DFT results

Calculations on KZn(SO4)F [P4/n] with r2SCAN meta-GGA yield a density of 2.90 g/cm³, an energy above competing phases of 56 meV/atom and a cohesive energy of 4.12 eV/atom. With r2SCAN+rVV10, we obtain for Sn2Mg2Ba [P4/nmm, No. 129] a density of 4.87 g/cm³, an energy above competing phases of 9 meV/atom, a cohesive energy of 3.15 eV/atom and a states at Fermi level of 0.22 per eV per atom. Calculations on Bi2PdBa [P4/nmm, No. 129] with r2SCAN meta-GGA yield a density of 8.56 g/cm³, an energy above competing phases of 86 meV/atom, a cohesive energy of 3.34 eV/atom and a states at Fermi level of 0.65 per eV per atom. Measurements on BaH2 (orthorhombic, Pnma) find a density of 4.156 g/cm³. Calculations on Ni2In-type barium dihydride with r2SCAN+rVV10 yield a density of 4.62 g/cm³, an energy above competing phases of 12 meV/atom and a cohesive energy of 2.95 eV/atom. Experimentally, MoO2Cl2 (phase not stated) has a density of 3.31 g/cm³ (290 K). With r2SCAN+D4, we obtain for MoO2Cl2 (molybdenum dioxydichloride) [Cmc21, No. 36] a density of 3.17 g/cm³ and an energy above competing phases of -41 meV/atom. Calculations on Zn14As2S17 [Cm, No. 8] with r2SCAN+rVV10 yield a density of 3.89 g/cm³, an energy above competing phases of 31 meV/atom and a cohesive energy of 3.31 eV/atom. Calculations on PdLi [P-6m2, No. 187] with r2SCAN meta-GGA yield a density of 6.86 g/cm³, a cohesive energy of 3.25 eV/atom and a states at Fermi level of 0.27 per eV per atom. Calculations on AlNbTa6 [R-3m, No. 166] with r2SCAN meta-GGA yield a density of 14.12 g/cm³, an energy above competing phases of 56 meV/atom, a cohesive energy of 7.29 eV/atom and a states at Fermi level of 0.98 per eV per atom. With DFT (PBEsol), we obtain for Mg2PdPt [I4/mmm] a density of 9.44 g/cm³ and a states at Fermi level of 0.22 per eV per atom. Calculations on MoNbS4 [Pm, No. 6] with rev-vdW-DF2 yield a density of 4.79 g/cm³, an energy above competing phases of 8 meV/atom and a states at Fermi level of 0.46 per eV per atom. With r2SCAN+rVV10, we obtain for AlNaS2 [C2/c, No. 15] a density of 2.25 g/cm³, an energy above competing phases of -50 meV/atom and a cohesive energy of 4.18 eV/atom. With r2SCAN meta-GGA, we obtain for cubic perovskite BaNbO3 [Pm-3m] a density of 6.70 g/cm³, an energy above competing phases of -34 meV/atom and a cohesive energy of 6.51 eV/atom.